DFT results

Task: estimate the r²SCAN result for Rh₂Al₈Si (space group C2/m, #12).
Answer: partial DOS of Rh 4d states at E_F per eV and Rh atom 0.18, partial DOS of Al 3p states at E_F per eV and Al atom 0.16 and partial DOS of Si 3p states at E_F per eV and Si atom 0.20

Q: What does r²SCAN give for K₃EuGe₃O₈(OH)₂ (space group Pnma, #62)?
A: The convex hull distance ΔE_hull is 0.0 meV per atom, the cohesion energy is 4.60 eV per atom and the density ρ is 3.77 g/cm³.